ScTiRuCo [P4mm] by r²SCAN -> density 7.023 g/cm³, mean distance to the nearest neighbour 2.650 Å, lattice constant a 3.094 Å, lattice constant c 6.242 Å, mean distance from Ti to its 14 nearest neighbours 2.827 Å
Ti2W2S5Se3 [Cm] by r2SCAN+D3(BJ) -> mean distance from W to its 6 nearest neighbours 2.461 Å
Zr8Rh2CuAg [Pmmm], periodic 1/1 multilayer by PBEsol -> density of states within about 0.4 eV of the Fermi level 0.657 states/eV per atom
SiP, freestanding sheet by HSE06+D3 -> ionization potential 6.48 eV
MoTe2F [R-3m] by r²SCAN (remark: doubtful: the cell's symmetry or starting geometry may have kept it from a lower structure) -> density of states within about 0.4 eV of the Fermi level 0.516 states/eV per atom
Ni8N [Fm-3m] by SOGGA -> net magnetic moment 0.26 μB per atom
Z phase (NbCrN) by r²SCAN -> lattice constant a 3.006 Å, lattice constant c 7.360 Å, density 7.936 g/cm³, mean distance to the nearest neighbour 2.080 Å, mean distance from Cr to its nearest neighbour 2.047 Å [measured: a = 3.037, c = 7.391 Å (Z-phase)]
Hf2ZnN [R-3m] by WC (remark: doubtful: it includes the strain energy of another functional's geometry) -> formation energy -1.14 eV per atom
CaTlSCl, freestanding sheet, 2L, θ = 180°, Tl atop S by LAK (remark: doubtful) -> electron affinity 6.30 eV
Ti2Ge [I4/mcm] by r²SCAN (remark: doubtful: the average over energy may be far from the value at the Fermi level itself, and can even change the other way) -> density of states within about 0.4 eV of the Fermi level 0.566 states/eV per atom
Y2CS [R3m] by HSE06 -> lattice constant a 3.666 Å, lattice constant c 19.54 Å, density 4.861 g/cm³, mean distance to the nearest neighbour 2.587 Å, mean distance from S to its 6 nearest neighbours 2.851 Å
ZrTiSSe3 [Cm] by HSE06+D3(BJ) -> formation energy -1.46 eV per atom